Q: What does PBEsol give for Ge2LaPt2Zr (space group No. 164)?
A: The density of states within about 0.2 eV of the Fermi energy is 0.495 states/eV per atom.

Task: estimate the r2SCAN result for VPtGa (space group P63/mmc) (remark: not the ground state; doubtful).
Answer: density of states within about 0.2 eV of the Fermi energy 1.052 states/eV per atom, modulus of rigidity (Hill average) 55.12 GPa, Young's modulus (Voigt–Reuss–Hill average) 151.6 GPa, elastic modulus C11 334.9 GPa, elastic modulus C12 188.3 GPa and elastic modulus C13 123.3 GPa

Task: estimate the r2SCAN result for Ir2Si (space group No. 189).
Answer: density of states within about 0.2 eV of the Fermi energy 0.863 states/eV per atom

Q: What does rev-vdW-DF2 give for ClPTa (space group No. 8)?
A: The density of states within about 0.2 eV of the Fermi energy is 0.366 states/eV per atom.